DFT results

## trigonal Ag2F(10-10)/orthorhombic CuSbS2(001) stack
r2SCAN+rVV10 with HSE06 band edges results
remark: this method failed a lab check: a barrier's change between two metals on one substrate
Schottky barrier height for electrons: 0.85 eV
Schottky barrier height for holes: 0.79 eV

## tetragonal HfGeO4(001)/rhombohedral InBO3(10-14) junction
r2SCAN+rVV10 results
W_sep: 1.22 J/m^2
shortest nearest-neighbor distance across the interface: 1.95 Å
potential step due to the interface dipole: -0.15 eV

## C substituting for Si at the TiSi(001)/Si(111) interface, 0.49×10¹⁴ cm⁻²
DFT (r2SCAN) results
remark: another sort of site lies lower; an idealized interface; this method failed its lab check
change in electron barrier height upon doping: 0.00 eV

## GaN–Dy0.7Hf0.3O1.2N0.3 interface
DFT (r2SCAN) results
remark: a learned potential made the glass
density of the dielectric: 8.447 g/cm3
insulator ε∞: 4.355

## C2/m As2Te3(201) on F-43m ZnSe(110)
r2SCAN+rVV10 results
W_sep: 0.18 J/m^2
shortest nearest-neighbor distance across the interface: 2.81 Å
potential step due to the interface dipole: -0.38 eV

## Be in place of Ge or Si at the interface of Ge on Si(111), 1.95×10¹⁴ per cm²
DFT (r2SCAN) results
E(impurity at interface) − E(impurity in bulk Si): -1.15 eV
E(impurity at interface) − E(impurity in bulk Ge): 0.19 eV
transfer energy from bulk Si to bulk Ge: -1.35 eV

## crystalline Mo3Hf gate on HfSiO4, with 4.5 interfacial O atoms per nm²
DFT (r2SCAN) results
remark: a learned potential made the glass
Φm of the separated electrode: 4.463 eV
unrelaxed interfacial separation energy per unit area: 1.814 J/m^2

## crystalline Ta3Tl gate on Al2O3
DFT (r2SCAN) results
remark: a learned potential made the glass; this method failed its lab check
effective work function (EWF): 4.174 eV

## amorphous Al0.9Si0.1N1.03 on InAlAs2
dielectric-dependent PBE0 results
remark: a learned potential made the glass; this method failed its lab check
calculated Eg,ins: 3.736 eV

## cubic PbSe(100)/trigonal PtS2(0001) junction
r2SCAN+rVV10 results
W_sep: 0.43 J/m^2
shortest nearest-neighbor distance across the interface: 3.33 Å
potential step due to the interface dipole: -0.63 eV

## hexagonal TaB2(10-11)/tetragonal ZrO2(100) junction
r2SCAN+rVV10 results
shortest nearest-neighbor distance across the interface: 2.02 Å
potential step due to the interface dipole: 1.54 eV

## interface of β-AlIn0.5Ga0.5O3 with β-Ga2O3, (010) orientation, at the in-plane lattice constant of β-Ga2O3
a dielectric-dependent hybrid with spin–orbit coupling results
conduction band lineup (second layer measured from the first layer): -0.061 eV
calculated bandgap of the first layer: 5.138 eV
calculated bandgap of the second layer: 5.041 eV